Simulation summary

When a neutral Ar interstitial in Ba2Sr2Pd in P4/mmm (30-atom cell) is calculated with r²SCAN, the largest atomic shift in the host crystal is 4.183 angstrom.